DFT results

Calculations on Ca on Ga's site next to Cl on O's site in β-Ga2O3 (C2/m) (charge +1, spin 1/2, on the O site with 3 Ga at a mean 1.91 Å and the Ga site with 6 O at a mean 2.00 Å, about C1 symmetry, nucleus: Ca with 5 O at 2.11 to 2.36 Å and 1 Cl at 2.55 Å, part of the defect, 2.36 Å from the atom with the most spin) with PBEsol on HSE06 geometries (remark: the isotropic part lacks core polarization) yield an isotropic ⁴³Ca hyperfine coupling a of 1.92 MHz and an axial ⁴³Ca hyperfine coupling b (A∥ = a + 2b) of -0.13 MHz.
With PBEsol on HSE06 geometries, we obtain for Ca on Al's site next to Zr on Al's site in α-Al2O3 (R-3c) (charge +2, spin 1, about C1 symmetry, nucleus: Ca with 6 O at 2.06 to 2.37 Å, part of the defect, 4.08 Å from the atom with the most spin) (remark: the isotropic part lacks core polarization) an isotropic ⁴³Ca hyperfine coupling a of -8.07 MHz and an axial ⁴³Ca hyperfine coupling b (A∥ = a + 2b) of -1.72 MHz.